We ran optB88-vdW on Ag2PdSn (P4/mmm, tetragonal) and found that its calculated bandgap energy is 0.00 eV.
We ran optB86b-vdW on MoRhPt2Al4 (P4mm) and found that its calculated bandgap energy is 0.00 eV.
When Mg2NiAu3 (R-3m, rhombohedral) is calculated with hybrid DFT (HSE06), the calculated bandgap energy is 0.00 eV.
When MgGa2Se2Te2 (C2, monoclinic) is calculated with PBEsol+D3(BJ), the calculated bandgap energy is 1.43 eV.
We ran DFT (r2SCAN) on ordered Mg0.5Hg0.5Te (Pmn21, orthorhombic) and found that its calculated bandgap energy is 0.81 eV.
When SrAl2Te4 (P4/nbm, tetragonal) ((110) biaxial strain, ε∥ = -3%, ε⊥ = 0) is calculated with hybrid DFT (HSE06), the calculated bandgap energy is 1.92 eV.
When AlPOTeSe2 (P1) is calculated with hybrid DFT (HSE06), the calculated bandgap energy is 2.28 eV.
We ran HSE12+SOC on Cu2MgSiS2Te2 (Fmm2, orthorhombic) and found that its calculated bandgap energy is 1.70 eV.